Simulation summary

Compound	Space group	Method	Remark	Formation enthalpy [eV per atom]
MoRh4	I4/m	r2SCAN	-	-0.14
AuAg4Sn	Amm2	BEEF-vdW	doubtful: it includes the strain energy of another functional's geometry	0.02
LaZr2Sn	Cmcm	HSE06	doubtful: it includes the strain energy of another functional's geometry	-0.52
Au5CuBi4	I4	PBEsol	-	-0.01
YNi4Ga2Al	R-3m	r2SCAN	-	-0.51
Ir8AgPtCu2	Imm2	HSE06	-	0.29
Nb3Te4	P63/m	r2SCAN	-	-0.56
In3Au2SbP4	Cm	r2SCAN	-	0.05
Mg2Sn2GeO8	C2	PBEsol	-	-2.02
Ti2V2AlN3	P63/mmc	LDA	doubtful: it includes the strain energy of another functional's geometry	-1.62
LaCe2Fe3Ge9	Fmm2	PBEsol	-	-0.58
CsCuZnSe2	Cmme	r²SCAN+rVV10	-	-0.85
SrMo4W2S8	P-1	MACE-MPA-0 (machine-learned potential)	-	-0.84
Ga2SiSe	I-42d	r2SCAN	-	-0.31
Zr10Ga6N	P-31m	BEEF-vdW	doubtful: it includes the strain energy of another functional's geometry	-0.69
La4AgZn2Al	R-3m	mBEEF	doubtful: it includes the strain energy of another functional's geometry	-0.34